{"compound": "hydrogenated amorphous silicon carbide (SiC:H) with 42% H (modelled as Si40C44H60)", "system": "reaction Si-H + CH3OH → Si-OCH3 + H2 of one molecule with one Si-H bond, at one 1.49 Å bond picked as typical, with the attacked Si bonded to 1 H and 3 C, and the leaving H to 1 Si", "method": "r2SCAN+rVV10", "remark": "this method missed its lab check on reaction energies; the glass is a bond-switching model", "free energy change of the reaction at 25 °C with the by-product evolved as gas and every gaseous species at 1 bar [eV]": -0.35, "free energy change of the reaction at 400 °C with the by-product evolved as gas and every gaseous species at 1 bar [eV]": -0.10, "free energy change of the reaction at 900 °C with the by-product evolved as gas and every gaseous species at 1 bar [eV]": 0.17}
{"compound": "amorphous GeSe2", "system": "reaction Ge-Se + NH3 → Ge-NH2 + H-Se of one molecule with one Ge-Se bond, at one 2.4 Å bond picked for a low product, with the attacked Ge bonded to 4 Se, and the leaving Se to 1 Se and 1 Ge at an angle of 108° to the bond", "method": "r2SCAN+rVV10", "remark": "this method missed its lab check on reaction energies; a learned potential made the glass", "G(products) − G(reactants) at 25 °C with each gas at 1 bar [eV]": 0.40, "G(products) − G(reactants) at 400 °C with each gas at 1 bar [eV]": 0.94, "G(products) − G(reactants) at 900 °C with each gas at 1 bar [eV]": 1.61}
{"compound": "non-crystalline sp² BN", "system": "reaction B-N + HCl → B-Cl + H-N of one molecule with one B-N bond, for cleavage of one 1.44 Å bond selected for a low transition-state energy, where the attacked B has 3 N neighbors and the departing N has 3 B neighbors, with angles of 106° and 112° to the bond at that N", "method": "r2SCAN+rVV10", "remark": "this method missed its lab check on reaction energies; the glass is a bond-switching model", "G(products) − G(reactants) at 25 °C with each gas at 1 bar [eV]": -0.73, "G(products) − G(reactants) at 400 °C with each gas at 1 bar [eV]": -0.16, "G(products) − G(reactants) at 900 °C with each gas at 1 bar [eV]": 0.58}
{"compound": "H-containing amorphous SiBCN (8 at.% H, simulated as Si₂₈B₂₄N₅₄C₈H₁₀)", "system": "reaction B-C + CH3OH → B-OCH3 + H-C of one molecule with one B-C bond, at one 1.42 Å bond picked for a low product, with the attacked B bonded to 1 N and 1 C, and the leaving C to 1 B and 2 Si at angles of 117° and 125° to the bond", "method": "r2SCAN+rVV10", "remark": "this method missed its lab check on reaction energies; the glass is a bond-switching model; this glass's gap and easiest reactions may be those of defects; the molecule splits at another bond first; the attacked bond doesn't fully break", "G(products) − G(reactants) at 25 °C with each gas at 1 bar [eV]": -1.64, "G(products) − G(reactants) at 400 °C with each gas at 1 bar [eV]": -0.92, "G(products) − G(reactants) at 900 °C with each gas at 1 bar [eV]": 0.00}
{"compound": "glassy Si₄O₅N₂", "system": "reaction Si-O + HBr → Si-Br + H-O of one molecule with one Si-O bond, single typical site: bond length 1.64 Å, Si under attack with 3 O and 1 N neighbors, departing O with 2 Si neighbors and a bond angle of 117°", "method": "r2SCAN+rVV10", "remark": "this method missed its lab check on reaction energies; a learned potential made the glass", "G(products) − G(reactants) at 25 °C with each gas at 1 bar [eV]": 2.51, "G(products) − G(reactants) at 400 °C with each gas at 1 bar [eV]": 3.10, "G(products) − G(reactants) at 900 °C with each gas at 1 bar [eV]": 3.86}
{"compound": "glassy Hf₂Si₂O₅N₂", "system": "reaction Si-O + NH3 → Si-NH2 + H-O of one molecule with one Si-O bond, at one 1.61 Å bond picked for a low product, with the attacked Si bonded to 3 O and 1 N, and the leaving O to 1 Si and 1 Hf at an angle of 97° to the bond", "method": "r2SCAN+rVV10", "remark": "this method missed its lab check on reaction energies; a learned potential made the glass; other bonds change too; the search is unsure in glasses with a metal", "G(products) − G(reactants) at 25 °C with each gas at 1 bar [eV]": 0.32, "G(products) − G(reactants) at 400 °C with each gas at 1 bar [eV]": 0.99, "G(products) − G(reactants) at 900 °C with each gas at 1 bar [eV]": 1.85}
{"compound": "amorphous carbon hydrogenated to 36 at.% H (model composition C₉₆H₅₄)", "system": "reaction C-C + HBr → C-Br + H-C of one molecule with one C-C bond, at one 1.58 Å bond picked for a low transition state, with the attacked C bonded to 1 H and 2 C, and the leaving C to 4 C at angles of 91°, 113° and 133° to the bond", "method": "r2SCAN+rVV10", "remark": "this method missed its lab check on reaction energies; the glass is a bond-switching model; the search may have missed a lower form", "G(products) − G(reactants) at 25 °C with each gas at 1 bar [eV]": -0.39, "G(products) − G(reactants) at 400 °C with each gas at 1 bar [eV]": 0.24, "G(products) − G(reactants) at 900 °C with each gas at 1 bar [eV]": 1.06}
{"compound": "fluorinated silicate glass (SiOF) containing 7 at.% F (Si₃₆F₈O₆₈ cell)", "system": "reaction Si-O + H2S → Si-SH + H-O of one molecule with one Si-O bond, one Si–O–Si linkage of 122° picked for low TS energy, reacting bond 1.62 Å, with 1 F and 3 O on the attacked Si and 2 Si on the leaving O", "method": "r2SCAN+rVV10", "remark": "this method missed its lab check on reaction energies; the glass is a bond-switching model", "G(products) − G(reactants) at 25 °C with each gas at 1 bar [eV]": 1.24, "G(products) − G(reactants) at 400 °C with each gas at 1 bar [eV]": 1.84, "G(products) − G(reactants) at 900 °C with each gas at 1 bar [eV]": 2.59}